{"formula": "monoclinic HfO2", "sg": "P21/c", "case": "Sn on Hf's site next to Zr on Hf's site, charge -1, spin 1/2, about C1 symmetry, nucleus: Sn with 6 O at 2.07 to 2.36 Å, part of the defect and with the most spin", "xc": "PBEsol on HSE06 geometries", "remark": "this charge is never the stable one; the isotropic part lacks core polarization", "Fermi contact term of the ¹¹⁹Sn hyperfine interaction [MHz]": -22701, "axial component b of the tin-119 hyperfine tensor (A∥ = A_iso + 2b) [MHz]": -53.8}
{"formula": "rutile tin dioxide", "case": "Cu on the Sn site, charge 0, spin 3/2, about C2v symmetry, nucleus: Sn with 6 O at 2.02 to 2.22 Å, 3.92 Å from the atom with the most spin, mean of 2 alike", "xc": "PBEsol on HSE06 geometries", "remark": "the ground state is unsure; the isotropic part lacks core polarization", "Fermi contact term of the ¹¹⁹Sn hyperfine interaction [MHz]": 34.2, "axial component b of the tin-119 hyperfine tensor (A∥ = A_iso + 2b) [MHz]": 0.33}